Ag2S [Cmcm], relaxed from Cmcm; DFT (PBE) (remark: doubtful: the k-points may have missed a band edge, or a crossing of bands); calculated band gap: 1.2 eV; vs lab value: Ag2S (P21/c): band gap 1.0 eV (300 K)
Mg5LiO3F5 [R3m]; SevenNet-0 (machine-learned potential) (remark: without LO-TO splitting); highest zone-center phonon: 630 cm⁻¹